Calculated properties

* Mo (Im-3m), ordered alloy with Nb substituting for 1 of 16 Mo atoms, charge-neutral Mo15Nb cell with Pm-3m symmetry, uniaxial tensile loading along [100], all other stress components relaxed to zero: r2SCAN meta-GGA spacing of the Mo-Mo neighbours stretched most by the load at 0% strain in tension 3.176 Å, spacing of the Mo-Mo neighbours stretched most by the load at 1% strain in tension 3.209 Å, spacing of the Mo-Mo neighbours stretched most by the load at 2.5% strain in tension 3.259 Å, spacing of the Mo-Mo neighbours stretched most by the load at 5% strain in tension 3.344 Å, spacing of the Mo-Mo neighbours stretched most by the load at 7.5% strain in tension 3.430 Å, spacing of the Mo-Mo neighbours stretched most by the load at 10% strain in tension 3.517 Å